| formula | symmetry | functional | result |
|---|---|---|---|
| calcium copper silicide CaCuSi | Imm2, no. 44 | r²SCAN | nearest neighbours (Cu–Si) 2.46 Å; nearest neighbours (Ca–Cu) 2.93 Å; nearest neighbours (Ca–Si) 2.95 Å |
| RbOsHBr$_6$ | P1, no. 1 | r2SCAN+rVV10 | nearest neighbours (H–Br) 1.64 Å; nearest neighbours (Os–Br) 2.45 Å; nearest neighbours (Rb–Br) 3.46 Å |
| intermetallic KBaHg$_4$ | Imm2, no. 44 | r²SCAN | nearest neighbours (Hg–Hg) 3.03 Å; nearest neighbours (K–Hg) 3.49 Å; nearest neighbours (Ba–Hg) 3.54 Å |
| intermetallic Ta$_6$W$_2$Mo | C2/m, no. 12 | r²SCAN | nearest neighbours (Ta–W) 2.76 Å; nearest neighbours (Ta–Mo) 2.78 Å |
| calcium nickel silver germanide CaNiAgGe | P4/nmm, no. 129 | r²SCAN | nearest neighbours (Ni–Ge) 2.34 Å; nearest neighbours (Ag–Ag) 2.81 Å; nearest neighbours (Ca–Ge) 3.06 Å |
| YPa4S5 | I4/m | r²SCAN | nearest neighbours (Y–S) 2.73 Å; nearest neighbours (Pa–S) 2.75 Å |
| Pt2Cu5 | C2/c | r²SCAN | nearest neighbours (Cu–Cu) 2.51 Å; nearest neighbours (Pt–Cu) 2.56 Å |
| lanthanum iridium selenide La$_6$IrSe$_5$ | C2/m, no. 12 | r2SCAN+rVV10 | nearest neighbours (La–Ir) 2.90 Å; nearest neighbours (La–Se) 3.04 Å |
| intermetallic YScRuRh | F-43m, no. 216 | r²SCAN | nearest neighbours (Sc–Ru) 2.86 Å; nearest neighbours (Y–Rh) 2.86 Å |
| Pt4Zn3In | I4/mmm | r²SCAN | nearest neighbours (Pt–Zn) 2.66 Å; nearest neighbours (Pt–In) 2.78 Å |
| potassium silver cadmium chloride K$_2$AgCdCl$_5$ | Cmc2$_1$, no. 36 | r2SCAN+rVV10 | nearest neighbours (Ag–Cl) 2.46 Å; nearest neighbours (Cd–Cl) 2.59 Å; nearest neighbours (K–Cl) 3.03 Å |
| RaCuOsO5 | C2/c | r2SCAN+U | nearest neighbours (Os–O) 1.87 Å; nearest neighbours (Cu–O) 1.97 Å; nearest neighbours (Ra–O) 2.68 Å |
| francium scandium fluoride FrScF$_4$ | Cmcm, no. 63 | r²SCAN | nearest neighbours (Sc–F) 1.97 Å; nearest neighbours (Fr–F) 3.02 Å |
| copper plutonium chloride Cu$_2$PuCl$_6$ | P2$_1$/c, no. 14 | r2SCAN+U+rVV10 | nearest neighbours (Cu–Cl) 2.25 Å; nearest neighbours (Pu–Cl) 2.60 Å |
| strontium copper bismuth arsenide Sr$_2$Cu$_4$BiAs$_3$ | P-4m2, no. 115 | r²SCAN | nearest neighbours (Cu–As) 2.38 Å; nearest neighbours (Cu–Bi) 2.68 Å; nearest neighbours (Sr–Cu) 3.24 Å |
| intermetallic NiPd$_{12}$In$_3$ | P4/mmm, no. 123 | r²SCAN | nearest neighbours (Ni–Pd) 2.69 Å; nearest neighbours (Pd–Pd) 2.69 Å; nearest neighbours (Pd–In) 2.81 Å |
| intermetallic Ca$_4$Cu$_2$Au$_5$ | P2/m, no. 10 | r²SCAN | nearest neighbours (Cu–Cu) 2.34 Å; nearest neighbours (Cu–Au) 2.54 Å; nearest neighbours (Au–Au) 2.85 Å; nearest neighbours (Ca–Au) 3.04 Å; nearest neighbours (Ca–Cu) 3.04 Å |
| RbAc5Te8 | I-4 | r2SCAN+rVV10 | nearest neighbours (Ac–Te) 3.33 Å; nearest neighbours (Rb–Te) 3.49 Å |
| barium titanium selenide Ba$_2$Ti$_3$Se$_8$ | C2/m, no. 12 | r2SCAN+rVV10 | nearest neighbours (Ti–Se) 2.49 Å; nearest neighbours (Ba–Se) 3.16 Å |
| GeTaTe$_4$ | Cmc2$_1$, no. 36 | r2SCAN+rVV10 | nearest neighbours (Ge–Te) 2.69 Å; nearest neighbours (Ge–Ta) 2.77 Å; nearest neighbours (Ta–Te) 2.85 Å |
| Ba2Ce(CO3)3F | P21/m | r2SCAN+U | nearest neighbours (C–O) 1.27 Å; nearest neighbours (Ce–F) 2.42 Å; nearest neighbours (Ba–O) 2.67 Å; nearest neighbours (Ba–F) 2.71 Å |
| lanthanum indium telluride LaInTe$_2$ | R-3m, no. 166 | r2SCAN+rVV10 | nearest neighbours (La–Te) 3.23 Å; nearest neighbours (In–Te) 3.41 Å |
| C6H4CaN2O5 | P21/c | r2SCAN+rVV10 | nearest neighbours (O–H) 0.96 Å; nearest neighbours (C–H) 1.09 Å; nearest neighbours (C–O) 1.24 Å; nearest neighbours (C–N) 1.33 Å; nearest neighbours (Ca–O) 2.30 Å |
| intermetallic Zr$_3$Ti | Pmmn, no. 59 | r²SCAN | nearest neighbours (Zr–Ti) 3.08 Å; nearest neighbours (Zr–Zr) 3.08 Å |